Computed values

free-standing (111) slab of polar orthorhombic (Pca21) HfO2 with 5 cation layers, P along [001], double-sided H2O adsorption (1 per face) with 1 H⁺ removed at P+ and re-adsorbed at P−, all per 45 Å² cell | r2SCAN+rVV10 (remark: not checked against measurements) | effective coordination number in cation layer 1 (counted from the polarization's positive face): 6.1 | effective coordination number in cation layer 2 (counted from the polarization's positive face): 6.8 | effective coordination number in cation layer 3 (counted from the polarization's positive face): 6.8 | effective coordination number in cation layer 4 (counted from the polarization's positive face): 6.8 | effective coordination number in cation layer 5 (counted from the polarization's positive face): 6.3